Calculated properties

amorphous InGaZnO4 cooled from the melt at 270 K/ps, In atom (bonded to 5 O; to 6 O without the defect; 2.60 Å from the defect) at an O vacancy holding one H (charge +1; as H on metal; the missing O was bonded to 1 In and 3 Zn; nearest metals Zn at 1.9 Å, Zn at 2.3 Å, In at 2.6 Å, Zn at 2.9 Å and Ga at 3.2 Å); DFT (r2SCAN) (remark: such values missed their lab check, which had only other elements; a learned potential made the glass; includes a lasting rearrangement of the glass); quadrupole coupling constant C_Q of ¹¹⁵In 205 MHz; EFG asymmetry parameter η 0.63